Computed values

At the r²SCAN+SOC level, Sb substituting for Se (next to 3 Hf) in HfZrSe2Te2 (P-3m1) (1 in 16) (remark: doubtful: it includes the strain energy of another functional's geometry) shows a substitution energy of 2.4 eV.
According to GGA-PBEsol, RuCuZn2 (#166) (remark: doubtful) has a DOS within ~0.2 eV of E_F of 0.481 states/eV per atom.
According to MACE-MPA-0 (machine-learned potential), a neutral La self-interstitial (La_i) in LaPdBi2 (#12) (relative to the pure elements, supercell of 32 atoms) has an E_f of 0.0 eV.
At the HSE level, a neutral Pt antisite on the Zr site (PtZr) (15-fold site) in Zr5Rh2Pt (#69) (relative to the pure elements, supercell of 32 atoms) (remark: doubtful: it includes the strain energy of another functional's geometry) shows an E_f of -1.3 eV.